First-principles data

crystal & symmetry & case & method & remark & result \\
\hline
clean Si(111)-2×2 with adatoms & - & band of the symmetric Ge-H stretch of GeH3 bonded to Si (one mode per cell) at the reacting site after the step GeH4(g) → GeH3* + H* (at an adatom and the nearest rest atom (bare Si and bare Si)), 1.5 nm² cell & r2SCAN+rVV10 & the product may have lower forms & harmonic vibrational wavenumber ν̃ 2123 cm^-1; anharmonic vibrational frequency in the Morse approximation 2045 cm^-1; harmonic wavenumber ν̃ of the deuterated analogue (D instead of H) 1505 cm^-1 \\
slab model of the monoclinic ZrO$_2$ (111) surface (P21/c, free-standing, 2 cation layers) & - & bare & r2SCAN+rVV10 & the same calculation in HSE06 missed its lab check; the k-mesh can miss a band edge & ionisation energy I from bulk E$_v$ (mean of top and bottom faces) 7.19 eV \\
adsorbate-free Ru(0001) & - & band of the Al-Cl stretch of Cl bonded to Al and Ru (one mode per cell) at the reacting site after the step AlCl3 → AlCl2* + Cl*, 1.0 nm² cell & PBEsol & such values missed their lab check in r2SCAN+rVV10; the product may have lower forms & harmonic vibrational wavenumber ν̃ 336 cm^-1 \\
a-In–Ga–Zn–O with cation ratio In:Ga:Zn = 2:2:1 & - & 12 O atoms (those within 4 Å of the defect) at interstitial H (charge -1; as H on metal; nearest metals In at 1.8 Å, In at 2.0 Å, Ga at 2.8 Å, In at 3.1 Å and Zn at 3.2 Å) & r²SCAN & not checked against measurements; a learned potential made the glass; usually not the lowest form at this charge; without the cell's charged background, about 0.2 eV higher per unit of positive charge & mean initial-state chemical shift in O 1s binding energy with respect to the same sites in the defect-free host -0.11 eV \\
Pt on Ta(110) in pseudomorphic registry & - & 2 monolayers & r2SCAN+rVV10 & - & work function (WF) 5.83 eV; closest film–substrate contact to Ta, first film layer 2.64 Å; mean Bader charge per first-layer atom -0.51 e; magnitude of the Hirshfeld spin moment per top-layer atom 0.00 Bohr magnetons; surface-layer d-band centre with respect to the Fermi level -1.85 eV \\
initially bare Ge(100), with buckled dimers (p(2×2)), after adsorbing 3.1 HCl per nm² & - & reaction HCl(g) → HCl(surface, split or whole), 1.28 nm² cell & r2SCAN+rVV10 & this method missed its lab check on metals & mean energy of reaction for building up this coverage from zero -2.00 eV; ΔE$_r$ averaged over the coverage interval starting at 1.6 nm⁻² and ending at this coverage -2.03 eV \\
the third transition state in the aqueous cleavage of the Si-Si bond of SiF-Si at a corner of a ten-atom cage cut from silicon and capped with H, as on a (111) face (a cluster model of silicon) by OH⁻ & - & 3 further explicit waters, etchant at 1 mol/L, associative path; at this point: H transfer & ωB97M-V/SMD//B3LYP-D4 & - & IAO net charge q(Si) of the central atom 1.14 e; IAO atomic charge on the departing Si atom -0.14 e \\
adsorbate-free Ir(111) & - & Ti atom (in Cl2Ti; bonded to 2 Cl, and to 4 Ir of the surface) of the adsorbed product of the step TiCl3* → TiCl2* + Cl* (earlier: TiCl4 dissociates at its bond to Cl), coverage 0.98 per nm² & r2SCAN on r2SCAN+rVV10 geometries & the product may have lower forms & Ti Bader charge (ground state) 1.66 e; atoms-in-molecules (AIM) charge on Ti with the core vacancy present and its charge counted 1.31 e; increase in the adsorbate's Bader electron population with the core hole (an overestimate of the charge transfer) 1.23 \\
an O vacancy in a stack of amorphous SiO2 between Ru(0001) electrodes with 1.1 more O per nm² & - & 8.3 Å from the electrode's outer plane at interface 1, in the amorphous SiO2, at a site bonded to 2 Si, 10.5×10¹³ per cm² & r²SCAN & one site in one model; not checked against measurements & formation energy at the Fermi energy of the electrode, using the O$_2$ molecule as the chemical potential reference 5.60 eV; reaction energy for O scavenging from this site by the electrode, interstitial incorporation in its interior (negative = exothermic) 6.55 eV; reaction energy for moving this site's oxygen atom to the nearer interface (negative = exothermic) 2.40 eV \\
an intermediate of the gas-phase insertion HfF4 + SiH2 → Hf(SiH2F)F3 & - & singlet, with both the old and the new bonds & PBE0-D3(BJ)//ωB97X-D3(BJ) & not checked against measurements & enthalpy at 298 K with respect to the infinitely separated reactants -117.4 kJ mol⁻¹ \\
zinc-blende CdS & - & Cr$_{\mathrm{Cd}}$ center, with the pure elements as reservoirs & r2SCAN with HSE06 band edges & not checked against measurements & defect formation energy E^f for a mid-gap Fermi level 0.49 eV; preferred defect charge q with the electron chemical potential at mid-gap 1 e \\
(Li, Si)-codoped w-AlN with Li on 8.33% and Si on 16.7% of cation sites & - & stress-free, one quasi-random Al36Si8Li4N48 cell & r2SCAN+rVV10 & - & static dielectric constant perpendicular to c at fixed strain 8.13; clamped static relative permittivity along the c axis 9.15 \\
HfZrO$_4$ & Pc & W$_{\mathrm{Hf}}$ center, net spin 3 μB at charge -1 and 2 μB at charge -2 & DD-r2SCAN & one charge is never the lowest (negative U); such values missed their lab check & Franck–Condon energy E$_{FC}$ in final charge state -1, from the ground-state geometry of initial charge state -2 1.26 eV; S (q = -1, from the q = -2 geometry) 44; effective phonon energy ħΩ in charge state -1, along the -1/-2 configuration coordinate 24 meV; effective phonon energy ħΩ in charge state -2, along the -1/-2 configuration coordinate 25 meV \\
amorphous InGaZnO4 & - & O atom (bonded to 1 In, 1 Ga and 1 Zn; 2.72 Å from the defect) at an O vacancy holding one H (charge -1; as H on metal; the missing O was bonded to 2 Ga and 1 Zn; nearest metals Zn at 1.6 Å, Ga at 1.8 Å, Ga at 1.9 Å, Zn at 3.2 Å and In at 3.3 Å) & LAK on r2SCAN geometries & such values missed their lab check; a learned potential made the glass; it may ionize in a larger cell; metals trap two of the electrons, and in HSE06 such forms are almost never as stable as charge +1 & NQCC C_Q for ¹⁷O 3.82 MHz \\
InP & - & H$_{\mathrm{i}}$–H$_{\mathrm{i}}$ center, in its lowest form at each charge & HSE06 & the pair may not be bound & lowest principal value of the elastic dipole tensor for q = +2, E$_F$ = E$_{VBM}$ (positive = expansive) 10.2 eV; intermediate principal value of the elastic dipole tensor (positive = expansive) for charge state +2, Fermi level at the VBM 12.4 eV; largest elastic dipole eigenvalue at charge +2, Fermi energy at the valence-band maximum (positive if the lattice expands) 15.6 eV \\
amorphous Si$_3$N$_4$, surface groups: 4.3 NH$_2$/nm² + 4.3 NH/nm² & - & reaction Mo(PhEt)2 → Mo(PhEt)* + PhEt (Mo(PhEt)2 = bis(ethylbenzene)molybdenum) at a full inhibitor layer of butanal (bound by butanal → C4H8O*; 0.9 per nm²), 1.16 nm² cell, gas at 10 Pa & transition-state theory on rev-vdW-DF2//r2SCAN+rVV10 & not checked against measurements; from a constrained structure, not a true saddle; its edge-sharing tetrahedra may be unusually reactive; one patch of a glass that a learned potential made; the slab has a lower form; with estimated vibrations & log10 of the reactive sticking probability at 250 °C -14.7 \\
PdBi & P6$_3$/mmc & - & RPBE + Boltzmann transport with electron-phonon scattering & the same calculation in r2SCAN missed its lab check & a-axis phonon-limited resistivity at 295 K 12.3 μΩ·cm; phonon-limited electrical resistivity along c at 295 K 16.2 μΩ·cm; electron-phonon resistivity ρ$_e$-ph at 295 K (inverse of the orientationally averaged conductivity) 13.4 μΩ·cm; electron mean free path at 295 K, ρλ/ρ$_{ph}$ 7.89 nm \\
Ca-alloyed SrTiO$_3$ perovskite with 6 Ca on the Sr sublattice per 8 formula units & - & one quasi-random cell, stress-free, space group P42mc & HSE06 on r2SCAN+rVV10 geometries & not checked against measurements & computed E$_g$ 3.92 eV \\
fourth transition state in the aqueous cleavage of the Si-N bond of Si(NH2)2F-NH2 (a cluster model of silicon nitride) by F⁻ & - & 3 further explicit waters, etchant at 1 mol/L, associative path; at this point: Si-N breaks & B3LYP-D4/C-PCM & - & Si–N distance to the leaving group 2.904 Å; imaginary frequency magnitude 85 cm^-1 \\
Ir(CH3C(O)CHC(CH2)O) adsorbed on Al/Ir-terminated IrAl(110) & - & - & optB88-vdW//rev-vdW-DF2 & the same calculation in rev-vdW-DF2 missed its lab check & formation energy referenced to solid Ir and gas-phase CH$_4$, H$_2$O and H$_2$ 5.46 eV \\
Rh thermal ALD on Rh(111) from the precursor [Rh(acac)(CO)$_2$] with consecutive O$_3$ and H$_2$ pulses & - & doses: 10 Pa for 2 s then 100 Pa for 10 s then 100 Pa for 10 s, with 5 s purges, acac: acetylacetonate & a mean-field microkinetic model on optB88-vdW//rev-vdW-DF2 (worse than guessing on published processes) & this model missed its lab check; the model has no sink for the precursor's carbon, so any that stays limits growth; unlimited, CVD-like growth from an endless supply of gas, with solid C favoured & net Rh GPC at 300 °C 26 atoms/nm²; net Rh GPC at 400 °C 510 atoms/nm² \\
SiO$_2$(0001) (α-quartz, 9.7 geminal SiOH/nm²) & - & etch step (*O)Si(OH)3 + H3PO4(g) → *OH + Si(OH)3(OPO(OH)2)(g) (H3PO4 breaking the last Si-O back bond; once the site has reacted with 1 H2O), 1.44 nm² cell & transition-state theory on rev-vdW-DF2//r2SCAN+rVV10 & r2SCAN+rVV10 missed its lab check on barriers; a barrierless path may exist; a higher saddle may lie on the way; the products lie above the transition state & common logarithm of the rate in s⁻¹ per empty site for crossing the barrier from the gas at 1 Torr and 250 °C -5.8; common logarithm of the rate in s⁻¹ per empty site for crossing the barrier from the gas at 1 Torr and 600 °C -4.4; log10(k/s⁻¹) for barrier crossing from the adsorbed state at 25 °C -13.4; log10(k/s⁻¹) for barrier crossing from the adsorbed state at 250 °C -3.1; log10(k/s⁻¹) for barrier crossing from the adsorbed state at 600 °C 2.3 \\
amorphous indium gallium oxide with an atomic In:Ga ratio of 1:2 & - & In atom (neighbours O at 2.06, 2.10, 2.31 and 2.32 Å; nearest metal Ga at 3.06 Å; 2.08 Å from the defect) at an O vacancy (charge +1; the missing O was bonded to 2 In and 1 Ga; nearest metals Ga at 1.9 Å, In at 2.1 Å, In at 2.4 Å, Ga at 3.0 Å and Ga at 3.4 Å) & r²SCAN & not checked against measurements; a learned potential made the glass; this method's Ga and In couplings were 30 to 70% too small in two measured radicals; the isotropic part lacks core polarization; this form is never the stable one in HSE06 & ¹¹⁵In isotropic hyperfine coupling constant 1949 MHz; ¹¹⁵In hyperfine interaction along the principal axis of weakest coupling 1899 MHz; ¹¹⁵In hyperfine interaction along the principal axis of second-strongest coupling 1903 MHz; ¹¹⁵In hyperfine coupling tensor principal component (largest in magnitude) 2045 MHz \\
OH⁻ attack on GeH(SiH$_3$)F–H (molecular model of SiGe) in water with rupture of the Ge–H bond & - & 3 further explicit waters, etchant at 1 mol/L, associative path & ωB97M-V/SMD//B3LYP-D4 & this method missed its lab check; no saddle was found, so a constrained structure stands in for it; in ωB97M-V/SMD it lies below a neighboring minimum, so is no barrier from that side & Gibbs free energy of TS2 (Ge–H bond cleavage) relative to the separated reactants at 25 °C 85.1 kJ mol⁻¹ \\